bare Rh(111), surface Rh atom (bonded to 9 Rh, and to O of the adsorbate; 0.1 Å above the adsorbate-free surface's top heavy atom) beside intact adsorbed AlMe2(OiPr), coverage 1.01 per nm² | RPBE ΔSCF on r2SCAN+rVV10 geometries (remark: its lab check passed, but had no case like this; partly dissociated, with a bond stretched by over 18%; at best metastable, as a reacted form is lower) | rhodium 3d5/2 electron binding energy below the Fermi level after calibration against a single experimental peak: 307.14 eV | XPS chemical shift of Rh 3d5/2 from the substrate component: -0.08 eV